1. sapphire (alumina), substitutional Ta impurity at the Al site (Ta_Al), charge -3, spin 1/2, about C1 symmetry, nucleus: O with 3 Al at 1.75 to 1.89 Å and 1 Ta at 2.10 Å, 2.1 Å from the atom with the most spin: r2SCAN on HSE06 geometries (remark: this charge is never the stable one) CQ(¹⁷O) 2.54 MHz, integrated spin magnetization in the atom's Voronoi volume 0.067 electrons
2. rutile (titanium dioxide), Al–Ga complex (Al_Ti–Ga_Ti), charge -1, spin 1/2, about C1 symmetry, nucleus: O with 1 Al at 1.96 Å, 1 Ga at 2.06 Å and 1 Ti at 2.19 Å, with the most spin: r2SCAN on HSE06 geometries (remark: this charge is never the stable one) CQ(¹⁷O) -12.1 MHz, integrated spin magnetization in the atom's Voronoi volume 0.795 electrons